Crystal	Case	Theory	Remark	Adsorption energy for molecular (undissociated) adsorption, negative if favorable [eV]
bare ruthenium(0001)	RuO4 adsorbed on a full inhibitor layer of acetic acid (bound by AcOH → C2H3O2* + ½ H2; 7.6 per nm²), less one molecule per cell,, 1.57 nm² surface unit cell	r2SCAN+rVV10	not checked against measurements	-4.32
methylated amorphous SiO2 as a model for SiOCH, with 2.8 Si–CH3 nm⁻² and 1.4 OH nm⁻²	RuO4 adsorbed on a full inhibitor layer of HCOOH (bound by HCOOH + OH* → CHO2* + H2O; 1.4 per nm²), 1.45 nm² surface unit cell	ωB97M-V//r2SCAN+rVV10	not checked against measurements; one patch of a glass that a learned potential made; the slab may have a lower form	-0.54
β-Si3N4(0001) with 6.0 Si-H/nm² and 6.0 NH/nm²	RuO4 adsorbed, 1.50 nm² surface unit cell	optB88-vdW//r2SCAN+rVV10	not checked against measurements; an electron probably moves on adsorption	-0.57
bare Mo(110)	hexanethiol adsorbed, 1.12 nm² cell	r2SCAN+rVV10	-	-2.26
bare TiN(100)	RuO4 adsorbed on a full inhibitor layer of thiophene (bound by thiophene → C4H3S* + ½ H2; 3.9 per nm²), 1.78 nm² cell	optB88-vdW//r2SCAN+rVV10	not checked against measurements; its electronic state is in doubt	-3.61
bare tungsten(110)	MoO2Cl2 adsorbed on a full inhibitor layer of aniline (bound by aniline → C6H6N* + ½ H2; 2.0 per nm²), less one molecule per cell,, 1.48 nm² surface unit cell	r2SCAN+rVV10	not checked against measurements	-4.99
bare Cu(111)	RuO4 adsorbed on a full inhibitor layer of HCOOH (bound by HCOOH → CHO2* + ½ H2; 6.7 per nm²), less one molecule per cell,, 1.48 nm² cell	rev-vdW-DF2//r2SCAN+rVV10	not checked against measurements	-1.74
Cu native-oxide surrogate, Cu2O(100) with 5.6 bridging OH per square nanometer	3-hexyne adsorbed, 1.43 nm² surface unit cell	rev-vdW-DF2//r2SCAN+rVV10	not checked against measurements	-0.64
amorphous Al2O3 with 7.2 OH per nm²	bis(tert-butylimido)bis(dimethylamido)molybdenum adsorbed on a full inhibitor layer of (dimethylamino)trimethylsilane (bound by SiMe3(NMe2) + H* → SiC3H9* + C2H7N; 2.7 per nm²), 1.11 nm² cell	rev-vdW-DF2//r2SCAN+rVV10	not checked against measurements; crowded by its periodic images; one patch of a glass that a learned potential made; the slab has a lower form	-0.81
amorphous HfO2 with 6.7 OH/nm²	H2O adsorbed on a full inhibitor layer of methanesulfonic acid (bound by MeSO3H + OH* → CH3SO3* + H2O; 4.2 per nm²), 1.19 nm² surface unit cell	ωB97M-V//r2SCAN+rVV10	r2SCAN+rVV10 missed its lab check on layers' densities and losses; one patch of a glass that a learned potential made	-1.02